First-principles data

r²SCAN+rVV10 gives a surface Ti atom (bonded to 5 N, and to O of the adsorbate; 0.5 Å above the adsorbate-free surface's top heavy atom; one of 3 alike) beside reacted O3 (split into 3 × O (on Ti)) on clean TiN(100) slab (adsorption density 0.86 nm⁻²) (remark: other products may be lower) a length of the shortest titanium–nitrogen bond of 2.18 Å, a maximum Ti–N bond length of 2.63 Å and a titanium–oxygen bond distance to the adsorbate of 1.62 Å.